Computed values

SrScSb (P4/nmm), (100) surface, 6.8 Å film
functional: MGGAC
EA: 3.43 eV